We ran r²SCAN on orthorhombic GaPd2Pr (Pnma) and found that its density is 9.06 g/cm³, its energy above competing phases is -20 meV/atom and its states at Fermi level is 0.46 per eV per atom.
When orthorhombic NiLaSi2 (Cmcm) is calculated with r²SCAN, the magnetic moment is 0.00 μB/atom.